Calculated properties

Crystal	Space group	Method	Result
double perovskite Cs2InBiCl6	-	DFT-HSE06	lowest Γ-point phonon frequency excluding acoustic modes (imaginary reported as negative) -40.57 cm^-1
K3AgZn2Se4	Cm	DFT-r2SCAN	lowest Γ-point phonon frequency excluding acoustic modes (imaginary reported as negative) 37.45 cm^-1; mean clamped-ion dielectric constant 4.925; n∞ (orientational average) 2.219